Computed values

| Crystal | Case | Method | Remark | Bader charge of the molecule [e] | Longest bond length in the molecule [Å] | Largest displacement of an atom of the glass [Å] | Strain energy of the glass [eV] |
|---|---|---|---|---|---|---|---|
| borophosphosilicate glass (Si₂₈B₆P₄O₇₅, B:P:Si = 3:2:14) | one NH3 molecule, at one cell's bottleneck, in a ring of 9 Si, 1 B, 2 P and 12 O atoms, centred 2.25 Å from the nearest atom of the undisturbed glass, closest contact H to O 2.10 Å, at the transition state | r²SCAN+rVV10 | the glass is a bond-switching model; the barrier is only a lower bound for its path; a lower path may be missing | 0.02 | 1.017 | 0.57 | 0.18 |